{"formula": "SrNi2In3(21-31)", "sg": "P6/mmm", "case": "spin polarisation off", "xc": "DFT (r2SCAN)", "surface energy [J/m²]": 0.9}
{"formula": "InGaAs2", "sg": "I-42d", "case": "(116) surface", "xc": "r²SCAN+rVV10", "surface energy [J/m²]": 0.9}